Calculated properties

[optB86b-vdW] Mo₃S₂SeTe₃ (space group Cm), two-dimensional structure, 1 layer (remark: doubtful): electron affinity χ = 4.30 eV
[DFT-PBEsol] Au12Ge (space group Im-3), Pd substituting for Au, 1 in 24: ΔE_sub = -0.41 eV
[DFT-PBEsol] BaMo3Se3 (space group P63/m): E_form = -0.86 eV/atom
[GAM] intermetallic MgIr₄Zn₂Ga (space group P4/mmm), germanium-on-gallium substitution (Ge_Ga), 1 in 4 (remark: doubtful: it includes the strain energy of another functional's geometry): ΔE_sub = -0.23 eV
[optB88-vdW] famatinite-type Cu₃AsSe₄, chromium-on-arsenic substitution (Cr_As), 1 in 4: density of states within about 0.4 eV of the Fermi energy = 0.468 states/eV per atom, spin polarization P close to the Fermi level = 6.86 %, total magnetic moment per cell = 1.893 Bohr magnetons, largest local magnetic moment (spin contribution) = 2.541 Bohr magnetons
[DFT-HSE06] δ-Al₃Ni₂, lead-on-nickel substitution (Pb_Ni), 1 in 12: density of states within about 0.4 eV of the Fermi energy = 0.172 states/eV per atom
[N12-SX] indium gallium aluminum phosphide InGa₃Al₂P₆ (space group C2): computed direct band gap = 2.537 eV
[DFT-r2SCAN] Cd₆Zn₂SSe₇ (space group P3m1): computed largest energy gap near the Fermi level = 1.144 eV, computed energy separation between the highest filled and lowest empty states = 1.144 eV
[DFT-HSE06] YInGeS4 (space group P21), Zr substituting for Y, 1 in 4: ΔE_sub = 2.12 eV
[DFT-r2SCAN] W2Mo5CrN8 (space group P3m1), C substituting for N (site 5 of 8), 4.17% C: unit-cell parameter a = 2.829 Å, length of lattice vector c = 22.62 Å, mean dopant-site bond length (CN = 6) = 2.153 Å, change in cell volume per atom = 0.151 %
[DFT-r2SCAN] barium cadmium sulfide Ba₂CdS₃ (space group Pnma), calcium-on-barium substitution (Ca_Ba) (10-fold site), 1 in 16: ΔE_sub = 0.77 eV
[DFT-HSE06] intermetallic MgHfZrPd (space group P4mm), titanium-on-hafnium substitution (Ti_Hf), 1 in 8: density of states within about 0.4 eV of the Fermi energy = 0.454 states/eV per atom